crystal & space group & case & method & remark & result \\
\hline
an O vacancy near the interface of SiO2 on the polar faces of 4H-SiC & - & 2.6 Å into the amorphous SiO2 from interface 1, the Si face, (0001), of 4H-SiC against SiO2, at a site bonded to 2 Si & TASK & one site in one model; one charge is only metastable; the carrier is trapped on other atoms nearby; the same calculation in HSE06 missed its lab check & E(+1/0) − E$_{V}$ in terms of the 4H-SiC valence band edge -0.26 eV \\
ionizing electron–HfF$_{3}$(NH$_{2}$) collision producing HfF$_{3}$ + NH$_{2}$⁺ + 2e in the gas phase & - & - & CCSD(T)//ωB97X-D3(BJ) & not checked against measurements & thermochemical onset at 0 K 15.74 eV \\
amorphous-phase Ir$_{35}$Si$_{65}$ & - & amorphized by a melt-quench cycle & r2SCAN on PBEsol geometries & a learned potential made the glass & estimated proportion of the projected density of states (PDOS) at E$_{F}$ due to Ir 70 %; estimated proportion of the projected density of states (PDOS) at E$_{F}$ due to Si 30 % \\
ZrO$_{2}$($\bar{1}$11) (monoclinic, clean surface) & - & C atom (bonded to 3 H and C; one of 2 alike) of intact adsorbed acetylacetone (enol), surface coverage 0.75 nm⁻² & PBEsol ΔSCF on r2SCAN+rVV10 geometries & not checked against measurements; at best metastable, as a reacted form is lower & E$_{B}$(C 1s) − E$_{B}$(C 1s of C bonded to 3 H and C in gaseous Hacac, 1.50 Å from its heavy neighbor) -1.05 eV \\
the reaction HCOO* → CO2* + H* on Rh(111) precovered with 6.0 CO per nm² & - & 1.01 nm² cell & optB88-vdW//rev-vdW-DF2 & the same calculation in rev-vdW-DF2 missed its lab check on clean surfaces' barriers; the barrier may be too high, as the path starts above the reactants' lowest state & transition-state energy relative to the adsorbed reactant 1.15 eV; reverse activation barrier from the separately adsorbed products 1.02 eV; difference in gas-referenced transition-state energy between the covered and clean surfaces (covered − clean) 0.09 eV \\
aqueous half-reaction [CrO3Cl2]²⁻ + H2O + 3 H⁺ + 3 e⁻ ⇌ [CrCl2(OH)3(H2O)]²⁻ & - & - & ωB97M-V/C-PCM//B3LYP-D4 with no outer waters & the same calculation in ωB97M-V/SMD missed its lab check & standard reduction potential vs. SHE 1.33 V \\
Ge-I & - & germanium vacancy (VGe), spin-polarized, total moment 2 μB at charge state -2 and 1 μB at charge state -3 & r2SCAN meta-GGA & the spin is unsure; one charge would lose its carrier to a band; depends on the cell's size; such energies were too low in their lab check & vertical emission energy for radiative hole capture at charge state -3 0.45 eV \\
pristine Ru(0001) & - & reaction Ta(NMe2)5 → Ta(NMe2)4* + NMe2* (Ta(NMe2)5 = pentakis(dimethylamido)tantalum) at a full inhibitor layer of acetic acid (bound by AcOH → C2H3O2* + ½ H2; 7.6 per nm²), less one molecule per cell,, 1.57 nm² supercell, gas pressure 10 Pa & transition-state theory on rev-vdW-DF2//r2SCAN+rVV10 & not checked against measurements; a surface atom is drawn up, over an unknown barrier; from a constrained structure, not a true saddle; the final products' energy is unknown; with estimated vibrations & log10(net TOF / s⁻¹) at 150 °C, without competing reactions -84.4; log10(net TOF / s⁻¹) at 250 °C, without competing reactions -69.6; log10(net TOF / s⁻¹) at 350 °C, without competing reactions -59.5 \\
β-ZrF$_{4}$(100) with one extra ZrF$_{4}$ unit & - & reaction ZrCl2* + 2 F* → ZrF2Cl2(g) at the added Zr atom (originally bonded to 6 F), surface unit cell of 1.54 nm² & rev-vdW-DF2//r2SCAN+rVV10 & not checked against measurements & desorption energy (E$_{des}$) of the etch product 1.20 eV \\
amorphous SiO$_{2}$ surface with an OH density of 4.1 nm⁻² & - & reaction O-H* + Ru(acac)2(CO)2 → O-Ru(acac)(CO)2* + Hacac (Ru(acac)2(CO)2 = bis(acetylacetonato)dicarbonylruthenium) at a full inhibitor layer of (dimethylamino)trimethylsilane (bound by SiMe3(NMe2) + H* → SiC3H9* + C2H7N; 2.8 per nm²), 1.45 nm² supercell, gas pressure 10 Pa & transition-state theory on r2SCAN+rVV10 & not checked against measurements; from a constrained structure, not a true saddle; one patch of a glass that a learned potential made; the final products' energy is unknown; the slab has a lower form; with estimated vibrations & log10(net TOF / s⁻¹) at 150 °C, without competing reactions -41.3; log10(net TOF / s⁻¹) at 250 °C, without competing reactions -34.2; log10(net TOF / s⁻¹) at 350 °C, without competing reactions -29.4 \\
polar orthorhombic (space group No. 29) ZrO$_{2}$ co-substituted with Al (3.12% of cation sites) and Ga (3.12% of cation sites) plus compensating O-site vacancies (1.56% of O sites) & - & no applied stress, one SQS realization with cell contents Zr$_{30}$AlGaO$_{63}$ & HSE06 hybrid DFT & not checked against measurements & lattice constant a 5.264 angstrom; unit-cell edge b 5.042 angstrom; c-axis lattice parameter 5.072 angstrom \\
gas-phase ion-pair formation e⁻ + Si(NiPr2) → Si⁻ + NiPr2⁺ (rearranged) + e⁻ & - & - & PBE0-D3(BJ)//ωB97X-D3(BJ) & not checked against measurements & thermochemical onset at 0 K 7.54 eV \\
solid C12H27S3Sb (SMILES CC(C)(C)[S][Sb]([S]C(C)(C)C)[S]C(C)(C)C) & - & molecular crystal, space group P63, 2 formula units per primitive cell, an ordered model of a disordered crystal & rev-vdW-DF2 & - & mass per unit volume 1.477 g/cm³; lattice constant a 10.369 Å; lattice constant c 9.401 Å \\
an isolated pair of neutral Ba and Au atoms & - & lowest electronic state found, spin-unrestricted & scalar-relativistic r2SCAN & - & number of spin-up minus spin-down electrons with the atoms 0.4 Å apart 3; number of spin-up minus spin-down electrons with the atoms 0.45 Å apart 3; number of spin-up minus spin-down electrons with the atoms 0.5 Å apart 1; number of spin-up minus spin-down electrons with the atoms 0.6 Å apart 3; number of spin-up minus spin-down electrons with the atoms 0.7 Å apart 3; number of spin-up minus spin-down electrons with the atoms 0.8 Å apart 5 \\
CH$_{2}$OH* → HCHO* + H* on the Al-terminated Al$_{3}$Ta(110) surface & - & - & harmonic transition-state theory on optB88-vdW//rev-vdW-DF2 & the same calculation in rev-vdW-DF2 missed its lab check on barriers & log10 k$_{fwd}$ (s⁻¹) at 200 °C 7.5; log10 k$_{fwd}$ (s⁻¹) at 300 °C 8.4; log10 k$_{fwd}$ (s⁻¹) at 400 °C 9.0 \\
Cu2O(100) with 5.6 bridging OH per nm² (a model of copper's native oxide) & - & reaction Hf(OtBu)4 → Hf(OtBu)3* + OtBu* (with further changes of bonds; Hf(OtBu)4 = tetrakis(tert-butoxo)hafnium), 1.43 nm² cell, gas at 10 Pa & transition-state theory on rev-vdW-DF2//r2SCAN+rVV10 & this method missed its lab check on sticking probabilities; crowded by its periodic images; includes a rearrangement of the surface; other bonds change too; the product can fall back, so it assumes a further step that takes 1 s; with estimated vibrations & log10(net TOF / s⁻¹) at 150 °C, without competing reactions -7.5; log10(net TOF / s⁻¹) at 250 °C, without competing reactions -9.7; log10(net TOF / s⁻¹) at 350 °C, without competing reactions -11.2; log10(net TOF / s⁻¹) at 450 °C, without competing reactions -12.3 \\
adsorbate layer of C$_{6}$H$_{6}$ on Mo$_{5}$Si$_{3}$(110) with Si termination & - & 1.68 nm² surface supercell & rev-vdW-DF2 & - & φ (coverage 0.6 nm⁻²) 4.69 eV; Δq$_{Bader}$ per adsorbate (mean, negative for electron gain) at 0.6 nm⁻² 0.02 e; φ (coverage 1.2 nm⁻²) 4.60 eV; Δq$_{Bader}$ per adsorbate (mean, negative for electron gain) at 1.2 nm⁻² -0.01 e; φ (coverage 1.8 nm⁻²) 4.59 eV; Δq$_{Bader}$ per adsorbate (mean, negative for electron gain) at 1.8 nm⁻² -0.02 e \\
pristine RuAl(110) & - & surface Ru atom (bonded to 6 Al and 4 Ru, and to Ti of the adsorbate; level with the adsorbate-free surface's top heavy atom) beside reacted TiBr4 (split into Br3Ti (on Al and Ru) and Br (on Ru)), surface coverage 1.00 nm⁻² & RPBE ΔSCF on r2SCAN+rVV10 geometries & its lab check passed, but had no case like this; its calibration, in a metal, may not carry over; other products may be lower & Ru 3d5/2 binding energy (referenced to the Fermi level, calibrated to one measured line) 279.19 eV \\
gas-phase dissociation GeMe(NH2)3 → GeMe(NH2)2 + NH2 & - & - & CCSD(T)//ωB97X-D3(BJ) & not checked against measurements & bond dissociation energy at 0 K 3.84 eV \\
antipolar Pbca phase of HfO$_{2}$ with Ba substituted on 3.12% of the cation sites and 1.56% of the O sites vacant for charge compensation & - & on a (001) polar-phase template at +2% epitaxial strain, in its own energetically favored orientation, one Hf$_{31}$BaO$_{63}$ quasirandom configuration & r2SCAN meta-GGA & not checked against measurements & relative energy with respect to the ferroelectric Pca2_1 film -28.2 meV per formula unit \\
tetragonal (P42/nmc) ZrO$_{2}$:Nb,N with Nb at a cation-site fraction of 6.25% and N at an anion-site fraction of 3.12% & - & no applied stress, one SQS realization with cell contents Zr$_{30}$Nb$_{2}$O$_{62}$N$_{2}$ & r2SCAN meta-GGA & not checked against measurements & one third of the trace of the optical dielectric tensor 5.23 \\
low-density amorphous InGaZnO$_{4}$ (5.24 g/cm³) & - & O atom (bonded to 2 Ga and 1 Zn; 3.43 Å from the defect) at an O vacancy (charge +2; the missing O was bonded to 2 Ga and 1 Zn; nearest metals Ga at 2.3 Å, Ga at 2.8 Å, Zn at 3.4 Å and In at 4.0 Å) & r2SCAN meta-GGA & not checked against measurements; a learned potential made the glass; without the cell's charged background, about 0.2 eV higher per unit of positive charge; with the core hole its sign may differ & O 1s binding energy shift in the initial-state approximation, relative to the O mean in the pristine film 0.57 eV; ΔE$_{B}$(O 1s, initial state) with respect to the same site in the defect-free cell 0.59 eV \\
gaseous YCp3 & - & name: tris(cyclopentadienyl)yttrium & ωB97M-V without VV10//ωB97X-D3(BJ) & - & molecular dipole moment 0.00 D \\
A15 Mo3Ga & Pm-3n & r2SCAN structure & r2SCAN + Boltzmann transport with a constant mean free path & this method missed its lab check & ordinary Hall coefficient R$_{0}$ in the weak-field limit at 295 K (negative for electron-like carriers) -2.08 ×10⁻¹⁰ m³/C \\